Computed values

| Compound | Space group | System | Method | Result |
|---|---|---|---|---|
| orthorhombic NiCoPdIrSi$_{2}$ | Pmm2 | - | PBEsol+SOC | density of states within about 0.4 eV of the Fermi energy 0.732 states/eV per atom |
| Ti5Mo | P-1 | (110) surface, 10.5 Å film | PET-MAD-S 1.6 (machine-learned potential) | surface energy γ 2.44 J/m2 |
| V4InAlC2 | P-6m2 | neutral C vacancy, 32-atom cell | HSE | density of states within about 0.4 eV of the Fermi energy 0.451 states/eV per atom |
| orthorhombic Cd$_{2}$MgSTe$_{2}$ | Imm2 | (010) facet, 6.6 Å film | GGA-PBEsol | CBM depth below vacuum 3.79 eV |